Formula, Space group, Method, Remark, Result
dysprosium oxytelluride, I4/mmm, r2SCAN, 4f levels left out, pressure coefficient of the band gap dE_g/dP 12.8 meV/GPa; calculated change in band gap per unit volumetric strain -1.12 eV; calculated derivative of the smallest direct gap with respect to ln V -1.81 eV; K 87.3 GPa
AlCu3Sr2Ge4, P-4m2, r2SCAN, -, ρλ along the worst axis 47.7 ×10⁻¹⁶ Ω m²
Al3Ni2Ca2, C2/m, r2SCAN, -, C11 102 GPa; C12 37.2 GPa; C13 28.2 GPa; C22 147 GPa; C23 62.4 GPa; C33 156 GPa
InZn4Mg, F-43m, r2SCAN, -, electric field gradient (EFG) Vzz at magnesium nuclei 0.00 ×10²¹ V/m²; electric field gradient (EFG) Vzz at zinc nuclei -2.29 ×10²¹ V/m²; asymmetry parameter η of the Zn EFG tensor 0.00; Zn quadrupolar coupling magnitude 6.77 MHz; highest-frequency Zn NQR line 2.03 MHz; electric field gradient (EFG) Vzz at indium nuclei 0.00 ×10²¹ V/m²